First-principles data

Formula & Symmetry & System & Theory & Remark & Result \\
\hline
cubic NbCrSrBaO₆ & F-43m, No. 216 & - & PBEsol+SOC & not the ground state & highest spin moment of any atom 2.645 Bohr magnetons; maximum on-site orbital magnetic moment (absolute value) 0.037 Bohr magnetons \\
tetragonal Zn₄SSe₃ & P-4m2, No. 115 & As incorporated on the Se sublattice (AsSe) (site 2 of 2), 1 out of 12 & PBEsol & - & calculated widest DOS gap near the Fermi level EF 1.107 eV; calculated HOMO-LUMO energy gap ΔEHL 0.000 eV \\
trigonal Cd₂KRbAs₂ & P-3m1, No. 164 & (11-20) surface plane, t_film = 6.8 Å & PBEsol & - & calculated min. direct gap 0.357 eV \\
orthorhombic Pd₂Nb₂SiGe & Pmn2₁, No. 31 & - & PET-OMat-S (machine-learned potential) & - & volume 15.7 Å3/atom \\
orthorhombic ZnPd₃La₂Ge₄ & C222, No. 21 & In incorporated on the Ge sublattice (InGe) (site 2 of 3), 1 out of 12 & PBEsol & - & substitutional energy 0.54 eV \\
CaIr2Si & I41/amd & neutral Ca vacancy, 32-atom cell, from the pure elements & MACE-MPA-0 (machine-learned potential) & - & defect formation energy 3.94 eV \\
tetragonal RhNb & P4/mmm, No. 123 & Na incorporated on the Rh sublattice (NaRh), 1 out of 16 & HSE06 & doubtful & substitutional energy 3.65 eV \\
orthorhombic Cu₃Ag₇ & Amm2, No. 38 & (0 1 0) surface plane, t_film = 4.0 Å & PET-OMAD-S (machine-learned potential) & - & surface energy σ 1.27 J/m2 \\
Fe6SiGe2 & P-62m & - & PBEsol & - & bulk modulus B 195 GPa \\
tetragonal Hf₃Sr₃HO₈ & I4/mcm, No. 140 & middle pair & LDA & - & highest spin moment of any atom 0.000 Bohr magnetons \\
tetragonal InAu₂Lu₂ & P4/mbm, No. 127 & (1 0 0) surface plane, t_film = 11.6 Å & rMS-RPBEl & - & calculated VBM–CBM gap 0.00 eV \\
rhombohedral ZrGe₂N₄ & R3m, No. 160 & Ga incorporated on the Ge sublattice (GaGe) (3-fold site), 1 out of 8 & PET-OMat-S (machine-learned potential) & - & substitutional energy 0.26 eV \\
orthorhombic FeLi₂Br₄ & Cmmm, No. 65 & neutral vacancy on the Br sublattice (VBr) (4-fold site), 28-site supercell, all Δμ = 0 relative to the elemental phases & HSE06 & doubtful: it includes the strain energy of another functional's geometry & defect formation energy 3.32 eV \\
tetragonal ZnHg₃Se₄ & I-42m, No. 121 & - & PET-MAD-S 1.6 (machine-learned potential) & - & shear modulus (VRH average) 16.75 GPa; Young's modulus E in the Hill approximation 45.22 GPa; C11 62.90 GPa; C12 43.73 GPa; C13 43.76 GPa; C33 62.41 GPa \\
tetragonal RuCaBN & P4/nmm, No. 129 & - & r²SCAN & - & a-axis length 3.587 angstrom; length of lattice vector c 8.028 angstrom \\
tetragonal Ni₆HfSb & P4/mmm, No. 123 & - & WC & - & density of states N(E) averaged over approximately EF ± 0.4 eV 0.542 states/eV per atom \\
tetragonal Al₂Co₅Ti₃ & P4/mmm, No. 123 & (1 1 0) surface plane, t_film = 8.2 Å & r²SCAN & doubtful & density of states N(E) averaged over approximately EF ± 0.2 eV 0.515 states/eV per atom; spin polarization ratio near the Fermi energy 11.72 %; highest spin moment of any atom 1.333 Bohr magnetons \\
monoclinic Sc₅Y₂N₇ & C2/m, No. 12 & (1 0 0) surface plane, t_film = 10.2 Å & r²SCAN & - & surface energy σ 1.46 J/m2 \\
orthorhombic AlGaAsSb & Pmm2, No. 25 & - & SevenNet-l3i5 (machine-learned potential) & - & volume 26.6 Å3/atom \\
Pd2Cu7 & P-31m & (11-20) surface, 4.5 Å film & r2SCAN+SOC & doubtful & density of states N(E) averaged over approximately EF ± 0.2 eV 0.275 states/eV per atom \\
NiAl2 & I4/mmm & (100) surface, 8.0 Å film & HSE03 & - & E_vac − EF 4.64 eV \\
Sc2RuCo & P4/mmm & Ni substituting for Co, 1 in 8 & r²SCAN & - & density of states N(E) averaged over approximately EF ± 0.4 eV 0.540 states/eV per atom \\
VTa₂C₂ & - & (11-20) slab, film thickness ~9 Å, plane indexed on the ordered lattice, Ti replacing the outermost Ta atoms & HSE06 & - & density of states N(E) averaged over approximately EF ± 0.2 eV 0.258 states/eV per atom \\
cubic VRbN₂ & Fd-3m, No. 227 & C incorporated on the N sublattice (C_N), 1 out of 16 & HSE06 & - & calculated widest DOS gap near the Fermi level EF 0.809 eV; calculated HOMO-LUMO energy gap ΔEHL 0.000 eV \\
monoclinic MnSc₂S₄ & C2/m, No. 12 & Au incorporated on the Mn sublattice (AuMn), 1 out of 4 & mBEEF & doubtful: it includes the strain energy of another functional's geometry & substitutional energy 3.08 eV \\
YAgSe2 & P-3m1 & (11-20) surface, 16.1 Å film & HISS & - & calculated min. direct gap 2.750 eV \\
monoclinic Ta₂Hf₂C₃ & C2/m, No. 12 & (0 0 1) surface plane, t_film = 5.3 Å & r2SCAN+SOC & - & surface energy σ 2.61 J/m2 \\
triclinic Al₃Ga₃PAs₅ & P1, No. 1 & neutral P-on-Al antisite defect (PAl) (site 2 of 3), 24-site supercell, all Δμ = 0 relative to the elemental phases & PET-OMat-S (machine-learned potential) & - & defect formation energy 2.48 eV \\
Au2Zn2Al & P2/c & Ge substituting for Al, 1 in 6 & PBEsol & - & density of states N(E) averaged over approximately EF ± 0.4 eV 0.290 states/eV per atom \\
rhombohedral In₅N₃P₂ & R3m, No. 160 & neutral vacancy on the P sublattice (VP) (site 1 of 2), 30 atoms/cell & mBEEF & - & density of states N(E) averaged over approximately EF ± 0.4 eV 0.123 states/eV per atom \\
monoclinic Nb₂Ta₂HfC₅ & C2/m, No. 12 & - & HSE06 & - & density of states N(E) averaged over approximately EF ± 0.4 eV 0.254 states/eV per atom \\
hexagonal Hg₂Yb & P6/mmm, No. 191 & - & vdW-DF2 & - & density of states N(E) averaged over approximately EF ± 0.4 eV 0.553 states/eV per atom \\